Calculated properties

Formula & Space group & Functional & Remark & Result \\
\hline
AgCu$_{2}$PS$_{4}$(010) with a MgAu(111) overlayer & - & r²SCAN+rVV10 & this method failed a lab check: work of separation & interface separation energy 0.792 J/m² \\
indium phosphide (110) with a pentamolybdenum trisilicide (110) overlayer & - & r²SCAN+rVV10 & this method failed a lab check: work of separation & interface separation energy 2.49 J/m² \\
GaSc$_{5}$Te$_{4}$ & I4/m, no. 87 & r²SCAN+rVV10 & - & K$_{0}$ 67 GPa \\
film of Ta$_{5}$Ge$_{3}$(110) on gallium arsenate (01$\bar{1}$2) & - & r²SCAN+rVV10 with HSE06 band edges & this method failed a lab check: a barrier's change between two metals on one substrate & E$_{c}$ − E$_{F}$ at the interface 1.19 eV; E$_{F}$ − E$_{v}$ at the interface 4.12 eV \\
R-3m TlBiS2(01-12) on I-42m Cu2CdSnTe4(101) & - & r²SCAN+rVV10 & - & interface separation energy 0.551 J/m²; minimum atom–atom distance between film and substrate 2.44 Å; dipole-induced potential shift at the interface -0.365 eV \\
silica(100) [P4$_{1}$2$_{1}$2] with an iron(II) fluoride (110) overlayer & - & r²SCAN+rVV10 & - & minimum atom–atom distance between film and substrate 1.64 Å \\
silver cobalt oxide (10$\bar{1}$2) with a niobium dioxide (100) overlayer & - & r²SCAN+rVV10 with HSE06 band edges & - & valence band offset E$_{v}$(NbO$_{2}$) − E$_{v}$(AgCoO$_{2}$) 0.550 eV; conduction band offset E$_{c}$(NbO$_{2}$) − E$_{c}$(AgCoO$_{2}$) -0.728 eV \\
film of ditungsten carbide (010) on magnesium metavanadate (001) & - & r²SCAN+rVV10 with HSE06 band edges & this method failed a lab check: a barrier's change between two metals on one substrate & E$_{c}$ − E$_{F}$ at the interface 0.527 eV; E$_{F}$ − E$_{v}$ at the interface 3.45 eV \\